- Gd2Hf2O7 [Fd-3m]: r2SCAN+U ΔSCF, scaled to measurement predicted lowest Ce³⁺ 4f → 5d excitation energy 3.41 eV
- Sr4ZrN4 [P-1]: r2SCAN+rVV10 magnetic moment 0.00 Bohr magnetons per atom
- HoMgNi [#63]: r²SCAN mass per unit volume 6.63 g/cm3, formation energy ΔE$_{cp}$ relative to the most competing phases -8 meV/atom, Fermi-level density of states 0.60 per eV per atom
- GdPt$_{2}$Sn [#194]: r²SCAN formation enthalpy -1.03 eV atom⁻¹
- RhTi7(CO3)16 [P-1]: r²SCAN (remark: the magnetic order is undecided) magnetic moment 0.01 Bohr magnetons per atom
- ScMg2Cu [I4/mmm]: r²SCAN shear modulus G 31 GPa, elastic modulus 80 GPa
- Pb$_{3}$GeTe$_{4}$ [#123]: HSE06 calculated lowest direct bandgap 0.92 eV
- CsCu$_{2}$In$_{9}$ [#191]: r2SCAN+rVV10 magnetic moment 0.00 Bohr magnetons per atom
- Ta2MoBe2 [P4/mbm], (210) surface: r²SCAN surface energy 3.13 J m⁻²
- Ba$_{3}$V$_{2}$S$_{8}$ [#166]: r2SCAN+rVV10 formation enthalpy -1.72 eV atom⁻¹
- ZnMoB4C16N16 [P-3m1]: r2SCAN+rVV10 (remark: the magnetic order is undecided) magnetic moment 0.05 Bohr magnetons per atom
- InZr$_{4}$Te$_{8}$ [#166]: r²SCAN formation enthalpy -0.97 eV atom⁻¹
- spinel magnesium thioaluminate: r²SCAN magnetic moment 0.00 Bohr magnetons per atom
- Pd$_{5}$S$_{2}$(20$\bar{1}$) slab [#15]: r²SCAN WF 5.15 eV
- Lu3AlO6 [R-3]: a fit to the RPA's screening (on r2SCAN's bands) screening parameter μ 1.46 Å⁻¹
- K$_{2}$Ag$_{2}$GeSe$_{4}$ [#70]: DD-r2SCANH with spin-orbit coupling offset of the lowest direct gap above the band gap computed with DD-r²SCANH 0.04 eV